First-principles data

## ordered KI0.25Br0.5Cl0.25 (I4/mmm)
PBE+D3 results
remark: doubtful: it includes the strain energy of another functional's geometry
mixing energy relative to K4Br3Cl and K4I3Cl in the Im-3m structure: 8.340 meV atom⁻¹